DFT results

| Compound | Space group | Method | Magnetic moment per atom [μB per atom] |
|---|---|---|---|
| CuC4N10H10Br2 | No. 2 | r2SCAN+rVV10 | 0.04 |